MgSiO3 perovskite was studied in DFT-PBEsol, where its energy relative to the P21/c structure equals 131.7 meV/atom.
orthorhombic Co-Pt-Ni compound CoPtNi2 [#47] was studied in WC, where its density of states within about 0.2 eV of the Fermi level equals 1.188 states/eV per atom, its mean Fermi velocity equals 2.663 10⁵ m/s, its spin polarisation near the Fermi level equals -66.93 % and its largest spin moment on one atom equals 1.797 μB.
FeNiSi2 [P21] (-1.5% biaxial strain in the (001) plane) was studied in MS2 (remark: doubtful: so small a gap may close between the k-points), where its theoretical band gap equals 0.08 eV.
Within PBE0, monoclinic Zr2TiGeO8 [#8] (+3% biaxial (100) strain at constant perpendicular cell length) is found to have a theoretical band gap of 5.32 eV.
monoclinic MgHfTa2O8 (magnesium hafnium tantalum oxide) [#3] was studied in DFT-PBE, where its theoretical smallest direct gap equals 4.014 eV.
orthorhombic NbWMo2S8 (niobium tungsten molybdenum sulfide) [#25] was studied in r2SCAN+rVV10 (remark: doubtful: it includes the strain energy of another functional's geometry), where its formation energy equals -1.08 eV per atom.
orthorhombic NbPF [#65] (uniaxial ε_[010] = -3.6%, ε_⊥ = 0) was studied in DFT-PBEsol, where its density of states within about 0.2 eV of the Fermi level equals 0.467 states/eV per atom and its uniaxial stress, positive in tension equals -16.16 GPa.
Within DFT-PBE, tetragonal CuO (copper oxide) [#131] (-0.75% biaxial strain parallel to (001)) is found to have a density of states within about 0.2 eV of the Fermi level of 0.568 states/eV per atom, a mean Fermi velocity of 2.897 10⁵ m/s, an energy relative to the unstrained cell of 0.909 meV/atom and a mean in-plane stress, positive in tension of -1.450 GPa.